HfNbSn2S8 (space group P3m1), Br substituting for S (site 7 of 8), 1 in 24
functional: rVV10
remark: doubtful: the cells may differ in a second way, such as a distortion that only some of them made, so their differences needn't come from the stated change
energy of substitution: -0.07 eV